Calculated properties

Formula, System, Functional, Remark, Shortest bond length N-Ga [Å], Longest bond length N-Ga [Å], Bond length N-Al (to the adsorbate) [Å]
bare GaN(10-10) surface, "surface N atom (bonded to 3 Ga, and to Al of the adsorbate; 0.1 Å above the adsorbate-free surface's top heavy atom; one of 2 alike) beside reacted AlEt3 (split into C2H5Al (on Ga and N) and 2 × C2H5 (on Ga)), surface concentration Γ = 1.01 nm⁻²", r²SCAN+rVV10, other products may be lower, 1.95, 2.04, 1.88